{"compound": "Al4CuRhSr2", "space_group": "Amm2", "method": "DFT (r2SCAN)", "remark": "metallic, and in good metals electrons carry most of the heat", "bulk over shear modulus": 1.47, "longitudinal sound speed [km/s]": 5.03, "transverse sound speed [km/s]": 3.00, "mean sound speed [km/s]": 3.32, "Debye temperature [K]": 354, "minimum lattice thermal conductivity [W/(m K)]": 0.79}
{"compound": "NbTaW14", "space_group": "Cmmm", "method": "DFT (r2SCAN)", "interband ε2 (0.5 eV)": 29, "interband ε2 (0.75 eV)": 23, "interband ε2 (1 eV)": 27, "interband ε2 (1.25 eV)": 31, "interband ε2 (1.5 eV)": 30, "interband ε2 (2 eV)": 24}
{"compound": "CRuV2", "space_group": "R-3m", "method": "DFT (r2SCAN)", "states at the Fermi level [per eV per atom]": 0.69}
{"compound": "TiAl3-type Ga3Nb", "method": "DFT (r2SCAN)", "plasma frequency [eV]": 2.06, "rms Fermi velocity [×10⁵ m/s]": 4.06, "resistivity times mean free path [×10⁻¹⁶ Ω m²]": 55.2, "lowest plasma frequency [eV]": 2.04, "highest plasma frequency [eV]": 2.11, "resistivity times mean free path along best axis [×10⁻¹⁶ Ω m²]": 48.6}
{"compound": "Rb3Mg2SnF9", "space_group": "P-3m1", "method": "DFT (r2SCAN)", "mean Bader charge (Rb) [e]": 0.90, "mean Bader charge (Mg) [e]": 1.79, "mean Bader charge (Sn) [e]": 1.65, "mean Bader charge (F) [e]": -0.88}
{"compound": "Ga5SnTi4", "space_group": "P4/m", "method": "DFT (r2SCAN)", "elastic constant (C11) [GPa]": 200, "elastic constant (C12) [GPa]": 58.8, "elastic constant (C13) [GPa]": 80.9, "elastic constant (C33) [GPa]": 190, "elastic constant (C44) [GPa]": 91.9, "elastic constant (C66) [GPa]": 64.5}
{"compound": "IrS6V2", "space_group": "P-1", "method": "r²SCAN+rVV10", "cohesive energy with spin-orbit coupling [eV/atom]": 4.72}
{"compound": "CdMgO8Pu2", "space_group": "Cmmm", "method": "DFT (r2SCAN)", "nearest neighbours (Pu–O) [Å]": 1.90, "nearest neighbours (Mg–O) [Å]": 2.09, "nearest neighbours (Cd–O) [Å]": 2.16}
{"compound": "CuHfZr", "space_group": "P4/mmm", "method": "DFT (r2SCAN)", "electrons per atom (filled shells, Hf 5d)": 3.1, "band centre from the Fermi level (filled shells, Hf 5d) [eV]": -1.85, "electrons per atom (filled shells, Zr 4d)": 3.2, "band centre from the Fermi level (filled shells, Zr 4d) [eV]": -1.74, "electrons per atom (filled shells, Cu 3d)": 9.7, "band centre from the Fermi level (filled shells, Cu 3d) [eV]": -3.52}
{"compound": "As4IrLa2Pt3", "space_group": "P-4m2", "method": "DFT (r2SCAN)", "plasma frequency [eV]": 3.31, "rms Fermi velocity [×10⁵ m/s]": 5.24, "resistivity times mean free path [×10⁻¹⁶ Ω m²]": 25.5, "lowest plasma frequency [eV]": 2.54, "highest plasma frequency [eV]": 3.63, "resistivity times mean free path along best axis [×10⁻¹⁶ Ω m²]": 20.3}
{"compound": "AgLa2Pd", "space_group": "P21/m", "method": "DFT (r2SCAN)", "mean Bader basin volume (La) [Å³]": 24.9, "mean Bader basin volume (Pd) [Å³]": 29.7, "mean Bader basin volume (Ag) [Å³]": 29.2}
{"compound": "Cl6KNa2Sc", "space_group": "R3", "method": "r²SCAN + spin-orbit coupling", "valence spin splitting [meV]": 29, "conduction spin splitting [meV]": 14, "conduction spin splitting coefficient α [eV Å]": 0.07}